Computed values

HSE06 ΔSCF on r²SCAN+rVV10 geometries run on clean (100) surface of silicon with p(2×2) ordering of buckled dimers, surface Si atom (bonded to 3 Si, and to O of the adsorbate; 0.4 Å below the adsorbate-free surface's top heavy atom) beside intact adsorbed HCHO, 0.85 nm⁻² coverage finished: Si 2p3/2 binding energy (referenced to the vacuum level of the adsorbate-free surface, calibrated to one measured line) = 104.94 eV, Si 2p3/2 CLS relative to the substrate component = 0.65 eV
HSE06 ΔSCF on r²SCAN+rVV10 geometries run on α-cristobalite SiO2(101) with 4.9 Si-H per nm² (remark: its lab check passed, but had no case like this) finished: Si 2p3/2 binding energy (interior line, about 3 Å deep, referenced to the vacuum level, calibrated to one measured line) = 108.35 eV, O 1s binding energy (interior line, about 3 Å deep, referenced to the vacuum level, calibrated to one measured line) = 537.63 eV